Simulation summary

According to transition-state theory on optB88-vdW//r²SCAN+rVV10 (no better than guessing on published processes), the initial uptake of ZrCl4 after the inhibitor butanethiol (100 Pa; a layer with a one-molecule gap in each cell wherever it stays) on clean TiN(100) versus amorphous SiO2 with a surface OH density of 4.1 per nm² (precursor partial pressure 10 Pa) (remark: r2SCAN+rVV10 missed its lab check on sticking probabilities; first steps on ideal surfaces, not a film's selectivity; one patch of a glass that a learned potential made; the slab has a lower form; this approach missed its lab check on selectivity; uptake on TiN(100) is rough) has a log10 of the uptake rate ratio, TiN(100) versus SiO2, 150 °C of -13.9, a log10 of the uptake rate ratio, TiN(100) versus SiO2, 250 °C of -12.2 and a log10 of the uptake rate ratio, TiN(100) versus SiO2, 350 °C of -11.0.
At the HSE06-D3(BJ)//r²SCAN+rVV10 with a ωB97M-V cluster correction level, the etch step (*Si)2(*SiF)Si• + IF5(g) → (*Si)2(*SiF)SiF + IF4(g) (the dangling bond taking F from IF5) on Si(100)-(2×1), with one F on each dimer atom (1.18 nm² cell) (remark: r2SCAN+rVV10 missed its lab check on barriers; semilocal DFT tends to lower or remove radicals' barriers) shows an activation energy Ea, referenced to the adsorbed state of 0.52 eV, a TS energy relative to separated reactants of 0.01 eV, a reverse barrier from the adsorbed products of 2.21 eV and an overall activation barrier including product desorption (maximum energy increase from any state to a subsequent one) of 0.52 eV.
At the HSE06 level, Mg on Si's site next to O on N's site in beta-Si3N4 [P63/m] (charge 0, spin 1/2, on the N site with 3 Si at a mean 1.74 Å, about C1 symmetry, nucleus: N with 2 Si at 1.74 Å and 1 Mg at 2.00 Å, with the most spin) shows a site-projected net spin of p character (PAW sphere) of 0.487 electrons.
According to PBE0-D3(BJ)//ωB97X-D3(BJ), gas-phase dissociative attachment (e + Ag(PH3) → PH3 + Ag⁻) (remark: not checked against measurements) has a thermodynamic threshold energy at 0 K of -0.90 eV.